Calculated properties

1. LaCoAl4 [Pmma], r2SCAN structure, axes b < c < a: DFT-r2SCAN product ρλ of resistivity and mean free path (constant mean free path, along a) 58.9 ×10⁻¹⁶ Ω m², product ρλ of resistivity and mean free path (constant mean free path, along b) 76.4 ×10⁻¹⁶ Ω m², product ρλ of resistivity and mean free path (constant mean free path, along c) 55.8 ×10⁻¹⁶ Ω m², product ρλ of resistivity and mean free path (constant mean free path, from the conductivity's mean over directions) 62.5 ×10⁻¹⁶ Ω m²
2. Pca2_1 ZrO₂(111) ferroelectric capacitor with W(111) electrodes under short-circuit boundary conditions, 6-cation-layer film, bcc-W strained to the film lattice, abrupt monodomain model, polarization referenced to the cubic fluorite phase: r2SCAN+rVV10 (remark: not checked against measurements; the electrode is strained by up to 7.2%) out-of-plane zero-field polarization of the structure in the film's middle (counted from cubic fluorite) 34.8 μC/cm², electric displacement field in the film's middle 35.4 μC/cm², out-of-plane strain in the film's middle (relative to the bulk at the same in-plane lattice) -0.2 %
3. the gas-phase reaction Ga(tfac)3 → Ga(tfac)2 + tfac, tfac: trifluoroacetylacetonato: PBE0-D3(BJ) (remark: not checked against measurements) bond dissociation enthalpy at 298 K 374.2 kJ/mol, reaction entropy at 298 K and 1 bar 216 J/(mol K)
4. amorphous Al₂SiO₅ network, reaction Si-O + NH3 → Si-NH2 + H-O of one molecule with one Si-O bond, Si–O scission at a site chosen as representative, 1.61 Å bond, target Si bound to 4 O, leaving-group O shared by 1 Si and 1 Al with a bridging angle of 150°: r2SCAN+rVV10 (remark: a learned potential made the glass; other bonds change too; the highest of 2 saddles; the attacked bond doesn't fully break; a higher saddle may lie on the way) zero-point correction to the transition-state energy (relative to the free gas and the empty glass) 0.14 eV
5. free-standing (101) slab of tetragonal (P42/nmc) HfO₂ with 6 cation layers, indexed on a 3.6 × 3.6 × 5.2 Å cell, bare, doped with 1 Ce for Hf per 45 Å² cell, dopants in the second cation layer: one-shot HSE06 on r2SCAN+rVV10 orbitals and geometries (remark: not checked against measurements; the doped film is only metastable; the k-mesh can miss a band edge) ionisation energy (face near the dopants) 7.91 eV, ionisation energy (far face) 7.90 eV, electron affinity (face near the dopants) 3.46 eV, electron affinity (far face) 3.45 eV, calculated band gap (counting any surface states) 4.45 eV
6. Si₂₈B₆P₄O₇₅ glass (a borophosphosilicate with Si, B and P in the atomic proportions 14:3:2), one He atom, bottleneck in one cell, ring of 4 Si + 1 B + 2 P + 7 O, center 2.03 Å from the closest atom of the pristine glass, closest contact d(He–O) = 2.33 Å: rev-vdW-DF2 on r2SCAN+rVV10 geometries (remark: not checked against measurements; the glass is a bond-switching model) barrier to permeation (highest point of the easiest path through the glass, relative to the free gas) 0.38 eV, barrier to diffusion (highest point of the easiest path through the glass, relative to the lowest site) 0.42 eV
7. monoclinic HfO₂ (1̄11), hydroxylated to 2.3 terminal and 2.3 bridging OH per nm², with 1.5 HF adsorbed per nm², removal of one surface atom as H2O(g), surface unit cell of 1.31 nm²: rev-vdW-DF2//r2SCAN+rVV10 (remark: not checked against measurements; an upper bound) removal energy (at the easiest site found, with any ligands taken from the surface) 1.14 eV
8. rock-salt magnesia, Nb on the Mg site (Nb_Mg): r2SCAN with HSE06 band edges (remark: such peaks were too low in GaN) emission peak if radiative (hole capture at charge +1) 2.38 eV